Simulation summary

compound & symmetry & case & functional & theoretical band gap [eV] \\
\hline
KInS2 & C2/c & on the r2SCAN+rVV10 structure & LC-ωPBE & 8.25 \\
monticellite (CaMgSiO4) & Pnma & - & r2SCAN0 & 7.75 \\